Crystal	Case	Method	IP [eV]
tungsten disulfide	free-standing 2D crystal, +4.5% uniaxial strain along the shortest lattice vector	PBE0@PBE	6.25